First-principles data

BiSb3Te2Se4, isolated sheet
functional: PBE
remark: doubtful: it includes the strain energy of another functional's geometry
mixing enthalpy ΔH_mix with respect to BiSb3Te6 and BiSb3Se6 in the same 2D structure: 15.17 meV per atom